AlB2-type MnB2 in P6/mmm by CHGNet 0.3.0 (machine-learned potential) (remark: not the ground state) => elastic tensor component C<sub>44</sub> 7.11 GPa, Poisson's ratio (Voigt–Reuss–Hill average) 0.458, aggregate compressional wave velocity V<sub>P</sub> 8.001 km s⁻¹, v<sub>t</sub> (polycrystal) 2.234 km s⁻¹, Debye temperature derived from elastic moduli 387.4 K; vs experimental value: Debye temperature 630 K (calorimetric, low-temperature heat capacity)